First-principles data

According to HSE06, a C atom (bonded to 1 F at 1.39 Å and 3 C at 1.55 to 1.64 Å; bonded to the added F; 1.0 Å into the 4H-SiC from the interface at the Si face (0001) of 4H-SiC) at a regular C-C bond with added 2 F (charge 0; 0.4 Å into the 4H-SiC from the interface at the Si face (0001) of 4H-SiC) in a stack of polar-face SiO2/4H-SiC interface model 4 (remark: one small model of the interface; a bond of the stack has broken; the named bond stays whole, and another breaks) has an intrinsic-atomic-orbital (IAO) charge of C (ground state) of 0.36 e.